Calculated properties

| compound | space group | functional | remark | result |
|---|---|---|---|---|
| orthorhombic Ru₂SnP | Pmmn | r²SCAN | - | single-crystal elastic constant C11 219 GPa; single-crystal elastic constant C12 119 GPa; single-crystal elastic constant C13 170 GPa; single-crystal elastic constant C22 384 GPa; single-crystal elastic constant C23 97.1 GPa; single-crystal elastic constant C33 272 GPa |
| cubic Mn₆AlGe | Pm-3 | r²SCAN | - | single-crystal elastic constant C11 194 GPa; single-crystal elastic constant C12 14.6 GPa; single-crystal elastic constant C44 50.3 GPa |
| orthorhombic ScSbTe₃ | Pnma | r²SCAN+rVV10 | - | single-crystal elastic constant C44 12.7 GPa; single-crystal elastic constant C55 12.7 GPa; single-crystal elastic constant C66 25.3 GPa |
| monoclinic Ba₂NiP₂ | C2/m | r²SCAN+rVV10 | - | single-crystal elastic constant C11 101 GPa; single-crystal elastic constant C12 31.3 GPa; single-crystal elastic constant C13 42.3 GPa; single-crystal elastic constant C22 108 GPa; single-crystal elastic constant C23 30.2 GPa; single-crystal elastic constant C33 99.0 GPa |
| monoclinic K₂Ru(SO₄)₂·6H₂O | P2₁/c | r²SCAN | - | single-crystal elastic constant C11 41.4 GPa; single-crystal elastic constant C12 22.7 GPa; single-crystal elastic constant C13 22.2 GPa; single-crystal elastic constant C22 46.1 GPa; single-crystal elastic constant C23 19.4 GPa; single-crystal elastic constant C33 48.8 GPa |
| tetragonal CaZrIr | P4/nmm | r²SCAN | - | single-crystal elastic constant C11 129 GPa; single-crystal elastic constant C12 62.9 GPa; single-crystal elastic constant C13 54.8 GPa; single-crystal elastic constant C33 83.3 GPa; single-crystal elastic constant C44 4.5 GPa; single-crystal elastic constant C66 40.3 GPa |
| monoclinic magnesium hydrogen selenite (Mg(HSeO₃)₂) | P2₁/c | r²SCAN | - | single-crystal elastic constant C46 0.8 GPa |
| Tb4ZrAl15 | R-3m | r²SCAN | - | single-crystal elastic constant C11 163 GPa; single-crystal elastic constant C12 36.0 GPa; single-crystal elastic constant C13 51.9 GPa; single-crystal elastic constant C33 175 GPa; single-crystal elastic constant C44 78.2 GPa; single-crystal elastic constant C14 -1.1 GPa |
| rhombohedral Ba₂Pd₆InGa | R-3 | r²SCAN | - | single-crystal elastic constant C15 4.2 GPa |
| orthorhombic NbNiSi | Pnma | r²SCAN | - | single-crystal elastic constant C44 140 GPa; single-crystal elastic constant C55 93.5 GPa; single-crystal elastic constant C66 101 GPa |
| Mg3PdAg | Cmcm | r²SCAN | - | single-crystal elastic constant C11 132 GPa; single-crystal elastic constant C12 60.2 GPa; single-crystal elastic constant C13 26.4 GPa; single-crystal elastic constant C22 65.2 GPa; single-crystal elastic constant C23 60.4 GPa; single-crystal elastic constant C33 132 GPa |
| triclinic C₁₃H₁₄ClN₅ | P-1 | r²SCAN+rVV10 | - | single-crystal elastic constant C44 10.2 GPa; single-crystal elastic constant C55 6.6 GPa; single-crystal elastic constant C66 4.1 GPa; single-crystal elastic constant C14 -0.8 GPa; single-crystal elastic constant C15 -4.6 GPa; single-crystal elastic constant C16 0.9 GPa |
| SrGe2F6 | C2/m | r²SCAN+rVV10 | - | single-crystal elastic constant C44 24.5 GPa; single-crystal elastic constant C55 20.4 GPa; single-crystal elastic constant C66 14.7 GPa; single-crystal elastic constant C15 -12.2 GPa; single-crystal elastic constant C25 -9.6 GPa; single-crystal elastic constant C35 1.9 GPa |
| Mn4GaAl | P-1 | r²SCAN | - | single-crystal elastic constant C45 -9.7 GPa; single-crystal elastic constant C46 13.0 GPa; single-crystal elastic constant C56 -0.6 GPa |
| Mn3TiS6 | R3 | r²SCAN | - | single-crystal elastic constant C15 2.2 GPa |
| rhombohedral BiInTe₂ | R-3m | r²SCAN+rVV10 | - | single-crystal elastic constant C11 74.2 GPa; single-crystal elastic constant C12 16.3 GPa; single-crystal elastic constant C13 27.1 GPa; single-crystal elastic constant C33 48.6 GPa; single-crystal elastic constant C44 41.8 GPa; single-crystal elastic constant C14 21.2 GPa |
| Li2Cr2O7·2H2O | C2/c | r²SCAN | - | single-crystal elastic constant C11 63.0 GPa; single-crystal elastic constant C12 27.1 GPa; single-crystal elastic constant C13 11.5 GPa; single-crystal elastic constant C22 67.2 GPa; single-crystal elastic constant C23 17.1 GPa; single-crystal elastic constant C33 46.3 GPa |
| tetragonal Pd₆CuAs | I4/mmm | r²SCAN | - | single-crystal elastic constant C11 235 GPa; single-crystal elastic constant C12 117 GPa; single-crystal elastic constant C13 165 GPa; single-crystal elastic constant C33 198 GPa; single-crystal elastic constant C44 77.4 GPa; single-crystal elastic constant C66 27.3 GPa |
| CaYAgTe3 | P21/m | r²SCAN+rVV10 | - | single-crystal elastic constant C44 20.8 GPa; single-crystal elastic constant C55 17.5 GPa; single-crystal elastic constant C66 29.4 GPa; single-crystal elastic constant C15 -6.0 GPa; single-crystal elastic constant C25 -0.4 GPa; single-crystal elastic constant C35 2.4 GPa |
| monoclinic ZnFeSnF₆ | C2 | r²SCAN+U | - | single-crystal elastic constant C44 24.3 GPa; single-crystal elastic constant C55 28.8 GPa; single-crystal elastic constant C66 20.6 GPa; single-crystal elastic constant C15 -11.7 GPa; single-crystal elastic constant C25 4.0 GPa; single-crystal elastic constant C35 -1.8 GPa |
| body-centered cubic silver | - | r²SCAN | elastically unstable | single-crystal elastic constant C11 95.4 GPa; single-crystal elastic constant C12 105 GPa; single-crystal elastic constant C44 57.1 GPa |
| monoclinic SrTiGeO₅ | P2₁/c | r²SCAN | - | single-crystal elastic constant C11 198 GPa; single-crystal elastic constant C12 69.9 GPa; single-crystal elastic constant C13 63.4 GPa; single-crystal elastic constant C22 272 GPa; single-crystal elastic constant C23 76.5 GPa; single-crystal elastic constant C33 201 GPa |
| Li2CrF6 | P21/c | r²SCAN+U | - | single-crystal elastic constant C46 1.6 GPa |
| monoclinic AuSnAs | C2 | r²SCAN+rVV10 | - | single-crystal elastic constant C46 -11.2 GPa |
| orthorhombic Mg₆Au₅Sn | Immm | r²SCAN | - | single-crystal elastic constant C11 137 GPa; single-crystal elastic constant C12 73.5 GPa; single-crystal elastic constant C13 39.6 GPa; single-crystal elastic constant C22 95.4 GPa; single-crystal elastic constant C23 76.3 GPa; single-crystal elastic constant C33 135 GPa |
| orthorhombic Ba₆Sb₃O | Cmc2₁ | r²SCAN+rVV10 | - | single-crystal elastic constant C11 37.1 GPa; single-crystal elastic constant C12 16.6 GPa; single-crystal elastic constant C13 17.4 GPa; single-crystal elastic constant C22 38.8 GPa; single-crystal elastic constant C23 17.8 GPa; single-crystal elastic constant C33 44.3 GPa |
| tetragonal Ti₂In₅ | P4/mbm | r²SCAN | - | single-crystal elastic constant C11 141 GPa; single-crystal elastic constant C12 51.0 GPa; single-crystal elastic constant C13 41.5 GPa; single-crystal elastic constant C33 170 GPa; single-crystal elastic constant C44 49.2 GPa; single-crystal elastic constant C66 45.8 GPa |
| orthorhombic Ca₂NiRhSn₄ | Amm2 | r²SCAN | - | single-crystal elastic constant C11 110 GPa; single-crystal elastic constant C12 77.3 GPa; single-crystal elastic constant C13 36.3 GPa; single-crystal elastic constant C22 135 GPa; single-crystal elastic constant C23 40.9 GPa; single-crystal elastic constant C33 93.6 GPa |
| Hf2Ni2Rh4B | I4/mmm | r²SCAN | - | single-crystal elastic constant C11 379 GPa; single-crystal elastic constant C12 137 GPa; single-crystal elastic constant C13 177 GPa; single-crystal elastic constant C33 335 GPa; single-crystal elastic constant C44 99.0 GPa; single-crystal elastic constant C66 79.8 GPa |
| tetragonal Mg₉ZnIn₂ | P4/mmm | r²SCAN | - | single-crystal elastic constant C11 71.5 GPa; single-crystal elastic constant C12 32.4 GPa; single-crystal elastic constant C13 33.1 GPa; single-crystal elastic constant C33 68.7 GPa; single-crystal elastic constant C44 26.2 GPa; single-crystal elastic constant C66 26.7 GPa |
| trigonal Sc₄Rh₂Pd₃ | P-3m1 | r²SCAN | - | single-crystal elastic constant C11 195 GPa; single-crystal elastic constant C12 128 GPa; single-crystal elastic constant C13 94.1 GPa; single-crystal elastic constant C33 181 GPa; single-crystal elastic constant C44 36.0 GPa; single-crystal elastic constant C14 -22.3 GPa |
| tetragonal Ti₈FeNi₃ | P4/mmm | r²SCAN | - | single-crystal elastic constant C11 266 GPa; single-crystal elastic constant C12 90.6 GPa; single-crystal elastic constant C13 119 GPa; single-crystal elastic constant C33 204 GPa; single-crystal elastic constant C44 75.7 GPa; single-crystal elastic constant C66 59.6 GPa |